Q: What does optB86b-vdW give for Zr2CdC in P6_3/mmc?
A: The electronic density of states near the Fermi level (within about 0.2 eV) is 0.698 states/eV per atom.

Task: estimate the GGA-PBEsol result for CsTl2BiF6 in R3.
Answer: C33 14.68 GPa, C44 6.64 GPa, Poisson's ratio from the Hill-averaged bulk and shear moduli 0.375, longitudinal wave velocity of the polycrystalline aggregate 2.008 km/s, transverse acoustic velocity vT in polycrystalline form 0.898 km/s and θD from the mean sound velocity 107.0 K

Task: estimate the LDA result for ScSb2Se2S2Br in C2/m.
Answer: lowest q = 0 optical phonon frequency ν_opt (minus sign if imaginary) 50.04 cm⁻¹

Task: estimate the HSE result for Mg2Zn3S5 in Imm2 (remark: doubtful: it includes the strain energy of another functional's geometry).
Answer: ΔEf -1.2 eV per atom

Q: What does TM give for Zr2S2SeTe in P3m1?
A: The calculated band gap is 0.0 eV.

Task: estimate the HSE result for D022 VPd3 in I4/mmm (-1% biaxial strain in the (001) plane) (remark: doubtful: the run may have ended in a false, metastable or unconverged electronic or spin state).
Answer: electronic density of states near the Fermi level (within about 0.2 eV) 0.314 states/eV per atom, spin polarization near EF 13.28 %, maximum atom-resolved spin moment 1.339 μ_B and direction-averaged in-plane stress σip (positive for tension) -2.434 GPa

Task: estimate the GGA-PBEsol result for Ti2TaNbCu8 in C2/m.
Answer: electronic density of states near the Fermi level (within about 0.4 eV) 0.442 states/eV per atom

Task: estimate the HSE result for Cu3MoAs2 in P-4m2.
Answer: lowest q = 0 optical phonon frequency ν_opt (minus sign if imaginary) 66.48 cm⁻¹